Computed values

Crystal	Symmetry	System	measured	Method	Result
tetragonal Mg₄Cu₄As₃P	I4mm	-	-	PBEsol	calculated VBM–CBM gap 0.0 eV
WPO4	Amm2	-	-	PBEsol	calculated VBM–CBM gap 0.0 eV
R-Nb₂O₅	C2/m	strained +1.8% in shear between [010] and [001]	unstrained Nb2O5 (amorphous): static permittivity = 40	PBEsol	static dielectric constant 25
triclinic RuP₄	-	-	band gap = 0.64 eV (h, triclinic, powder, 400 to 550 K, thermal gap, twice the resistivity activation energy, resistivity vs temperature)	mBEEF	calculated VBM–CBM gap 1.6 eV